When hexagonal Co₂In₉K [P6/mmm, No. 191] is calculated with DFT (PBE), the calculated energy band gap is 0.00 eV.